Calculated properties

We ran ωB97M-V//ωB97X-D3(BJ) on the gas-phase dissociation Fe(OH) → Fe + OH (remark: not checked against measurements; a ground state's spin is unsure) and found that its BDE(0 K) is 3.23 eV.
We ran optB88-vdW//rev-vdW-DF2 on the reaction Ru(dmbd)* → Ru(CH3C(CH)C(CH2)CH3)* + H* on Ru(10-11) (dmbd: 2,3-dimethylbutadiene) (remark: this method puts whole depositions too far uphill) and found that its ΔE of reaction with adsorbates at infinite separation is -0.21 eV.
When aqueous-phase [Pt(OH)4(H2O)2] (oct., spin mult. 1) is calculated with ωB97M-V/SMD//B3LYP-D4 with 12 explicit outer waters, the average net IAO charge on all outer waters combined is -0.12 e.
We ran r2SCAN+rVV10 on the reaction Al-O + H2O → Al-OH + H-O of one molecule with one Al-O bond in amorphous Al3O3N (at one 1.72 Å bond picked as typical, with the attacked Al bonded to 3 O and 1 N, and the leaving O to 3 Al at angles of 109° and 144° to the bond, with the molecule beside it, before it reacts) (remark: a learned potential made the glass; other bonds change too) and found that its Al–O distance for the scissile bond (attacked to departing atom) is 1.70 Å, its separation between the Al under attack and the incoming molecule's O is 2.91 Å, its interatomic distance between the reacting molecule's O and the migrating H is 1.02 Å and its separation between the departing oxygen and the hydrogen being transferred is 3.38 Å.
When monoclinic (P21/c) ZrO2 with Ti on 6.25% of the cation sites (clamped to the polar phase's (111) plane at +2% biaxial strain, in its own lowest orientation, one quasi-random Zr30Ti2O64 cell) is calculated with r2SCAN+rVV10, the mass per unit volume is 5.953 g/cm3 and the ω_eff of the polar phonons is 331 cm-1.
When Co diffusion by exchange with a vacancy in MoP in P-6m2 (substitutional on the Mo site, paired with V_Mo) is calculated with optB86b-vdW on r2SCAN geometries (remark: the same calculation in r2SCAN missed its lab check), the diffusion activation energy at constant vacancy concentration is 3.63 eV.
When the reaction Co(CH3CH(CH3)NCHCNCH(CH3)CH3)(iPr-dad)* → Co(iPr-dad)* + CH3CH(CH3)NCHCNCH(CH3)CH3* on Si-terminated CoSi2(111) (iPr-dad: 1,4-diisopropyl-1,4-diazabutadiene) is calculated with harmonic transition-state theory on r2SCAN+rVV10//rev-vdW-DF2 (remark: the same calculation in rev-vdW-DF2 missed its lab check on barriers; the barrier may be too low, as DFT didn't follow the whole path; the barrier may be far too high, as the path may not begin at the reactant's lowest pose; DFT didn't follow the whole path), the log10(k_rev/s⁻¹) at 300 °C, per site at unit coverages is -5.2.
We ran DFT (LDA) on wurtzite AlN with 12.5% Zn and 4.17% Mo on the cation sublattice (0 GPa, Al40Zn6Mo2N48 quasirandom supercell, single configuration) (remark: the same calculation in r2SCAN+rVV10 missed its lab check; the gap is narrow, which makes responses unsure) and found that its square of the thickness-mode electromechanical coupling factor kt is 8.4 %.
When the Si–Si bond-breaking reaction between OH⁻ and SiH(GeH3)2-SiH3, a cluster model for SiGe, in water (microsolvated by 3 extra waters, 1 mol/L etchant, associative route) is calculated with PBE0-D3(BJ)/SMD//B3LYP-D4 (remark: this method missed its lab check), the Gibbs free energy of the reactant complex relative to the separated reactants at 25 °C is 31.2 kJ mol⁻¹, the Gibbs free energy of the first transition state (Si-O bond formation) relative to the separated reactants at 25 °C is 57.1 kJ mol⁻¹, the G_rel of the 1st intermediate (adduct, T = 25 °C, referenced to separated reactants) is 32.9 kJ mol⁻¹, the G(TS2) − G(separated reactants) for the Si–Si bond-breaking step at 25 °C is 68.6 kJ mol⁻¹, the Gibbs free energy of the second intermediate (bond cleaved, new group on the central atom) relative to the separated reactants at 25 °C is 52.8 kJ mol⁻¹ and the Gibbs free energy change from the separated reactants to the product complex at 25 °C is -34.7 kJ mol⁻¹.
We ran r2SCAN with semicore states on an O atom (bonded to 2 In, 1 Ga and 1 Zn at 1.88 to 2.41 Å) in low-density non-crystalline InGaZnO4 (mass density 5.53 g/cm³) (pristine, quenched model 3) (remark: such values missed their lab check; a learned potential made the glass) and found that its ¹⁷O QCC (C_Q) is 2.90 MHz.
We ran DFT-HSE06 on the Σ17 (410)[001] symmetric tilt grain boundary in diamond-cubic Si (remark: not checked against measurements) and found that its W_sep is 2.43 J/m².
When the reaction BuPO3H2 → O2P(OH)Bu* + H* (by O-H scission, with the H going to the surface's N; BuPO3H2 = butylphosphonic acid) on bare TiN(100) surface (in-plane cell area 1.16 nm²) is calculated with RPBE//r2SCAN+rVV10 (remark: not checked against measurements), the reaction energy from the separated reactants to the adsorbed products is -0.68 eV.
When CHC(CF3)O* dissociation into CF3CO* and CH* on Ir(211) is calculated with r2SCAN+rVV10//rev-vdW-DF2 (remark: the same calculation in rev-vdW-DF2 missed its lab check), the activation barrier relative to the adsorbed reactant is 0.89 eV.
We ran DFT-HSE06 on a vacancy of C next to a vacancy of C in 4H-SiC in P63mc (on the quasi-cubic site of C and the quasi-cubic site of C, net spin 1 μB at charge -1 and 0 μB at charge -2) and found that its mass-weighted displacement ΔQ between charge states -1 and -2 is 1.97 amu^½ Å and its ΔR_max between charge states -1 and -2 is 0.24 Å.
We ran rev-vdW-DF2//r2SCAN+rVV10 on bare GaN(10-10) with adsorbed AlMe2Cl (adsorbed without dissociation, 1.01/nm²) (remark: not checked against measurements; at best metastable, as a reacted form is lower in r2SCAN+rVV10) and found that its ΔE_ads relative to ½ [Al(CH3)2Cl]2(g) is -1.98 eV.
We ran transition-state theory on rev-vdW-DF2//r2SCAN+rVV10 on trimethylamine adsorbed on amorphous Al2O3 surface with an OH density of 7.2 nm⁻² (in-plane cell area 1.11 nm²) (remark: not checked against measurements; one patch of a glass that a learned potential made; the slab has a lower form) and found that its Arrhenius desorption activation energy of the intact molecule at 250 °C is 1.14 eV, its log10 of the rate coefficient for molecular desorption in s⁻¹ at 150 °C is 3.8, its log10 of the rate coefficient for molecular desorption in s⁻¹ at 250 °C is 6.4, its log10 of the rate coefficient for molecular desorption in s⁻¹ at 350 °C is 8.2 and its log10 of the rate coefficient for molecular desorption in s⁻¹ at 450 °C is 9.4.
When isolated Li atom on defective free-standing ML 1T-PtSe2 (one V_Se, upper Se sublayer) is calculated with rev-vdW-DF2 on r2SCAN+rVV10 geometries (remark: not checked against measurements), the through-sheet diffusion barrier from above, starting at the landing site is 1.18 eV and the bottom-to-top penetration barrier (Eb) from the as-landed adsorbed state is 0.99 eV.
We ran HSE06 (relaxed in HSE06) on interstitial Cl in amorphous In-Ga-Zn oxide (In:Ga:Zn = 3:1:1) (at a site where it rests at charge -1 as a chloride ion, with Cl bonded to Ga at 2.35 Å, Ga at 2.68 Å, Fermi level at the conduction band minimum, against ½Cl2) (remark: a learned potential made the glass; not checked against measurements; one site in one model) and found that its E_f (q = -1) is 0.13 eV.
We ran ωB97M-V//ωB97X-D3(BJ) on anion dissociation (OCH3⁻ → HCHO + H⁻, gas phase) (parent molecule: methoxy radical) (remark: not checked against measurements) and found that its reaction energy for dissociation at 0 K is 1.65 eV.
We ran DFT-r2SCAN on 1/6[11-2](111) slip in InSb in F-43m (glide set, 2% biaxial tensile strain in the slip plane) and found that its magnitude of the slip displacement vector is 2.730 Å.
When In2O3 (Ia-3) with Y on 6.25% of the In sites (1.9×10²¹ cm⁻³) (periodic array of neutral dopants, site beside 6 O, at the undoped r2SCAN lattice, site symmetry 2, no spin-orbit coupling) is calculated with HSE06 on r2SCAN geometries (remark: not checked against measurements; another form is close in energy, and other methods may prefer it), the energy shift of the top of the valence band on doping, with the cores of the host atoms lined up is -0.033 eV, the valence-band-edge spectral weight after doping is 94 %, the percentage contribution of yttrium to the valence band maximum (VBM) is 0.3 %, the CBM shift upon doping, with host-core alignment is 0.199 eV, the unfolded spectral weight of the conduction band minimum is 93 % and the fraction of the conduction band edge state on yttrium is 1.4 %.
When the reaction SiCl2I(a) → SiCl2(a) + I(a) on RhSi(011) in the MnP structure with Si termination (axes b < a < c) is calculated with rev-vdW-DF2 (remark: not checked against measurements), the ΔE of reaction with adsorbates at infinite separation is -0.56 eV.
When the gas-phase dissociation RhCp(C2H4)(CO) → RhCp(CO) + C2H4 is calculated with PBE0-D3(BJ)//ωB97X-D3(BJ) (remark: not checked against measurements; a ground state's spin is unsure), the BDE(0 K) is 2.07 eV.
When an adlayer of SiF on Pt(111) (1.29 nm² cell) is calculated with rev-vdW-DF2 (remark: the surface itself rearranges; may be far too high, as forms that rebuild the surface were set aside), the φ (coverage 7.8 nm⁻²) is 6.28 eV and the layer-averaged Bader charge of the adsorbates at a surface density of 7.8 nm⁻² is 1.27 e.